We ran DFT-r2SCAN on MoZrNbN2 (R3m) and found that its electronic density of states near the Fermi level (within about 0.2 eV) is 0.404 states/eV per atom.